[rSCAN] LaTlSeTe (R3m, No. 160), (112̄0) surface plane, 11.2 Å film: VBM depth below vacuum = 4.5 eV
[PBEsol] MnCoNi2 (I4/mmm), (100) surface, 3.5 Å film: average nearest-neighbor distance ⟨dNN⟩ = 2.376 Å, film thickness measured between the outermost atomic centers = 2.419 Å, minimum distance between any two atoms = 2.350 Å
[PBEsol] CaUO₄ (R3̄m, No. 166): average volume per atom = 13 Å3/atom
[r2SCAN+D3(BJ)] Hf₂SnSe₆ (C2/m, No. 12), two-dimensional crystal, 1 layer: VBM depth below vacuum = 6.1 eV
[r²SCAN] Sn₂GeSi₁₁ (P1, No. 1): unit-cell edge length a = 3.937 Å, b-axis lattice constant = 8.871 Å, lattice constant c = 9.727 Å
[PBEsol] HfRh6Si4 (P-6m2), neutral Si vacancy (9-fold site), 33-atom cell, from the pure elements: formation energy = 4.1 eV
[r²SCAN] La₂MoO₆ (P2₁/c, No. 14), Nb-on-Mo substitution, 1 in 4: unit-cell edge length a = 5.599 Å, b-axis lattice constant = 6.280 Å, lattice constant c = 9.142 Å, doped-site bond distance d_avg, averaged over the 6 nearest neighbours = 1.978 Å, ΔV_atom/V_atom = 1.052 %
[PBEsol] V₆Hg₂N (P4/mmm, No. 123): computed bandgap = 0.0 eV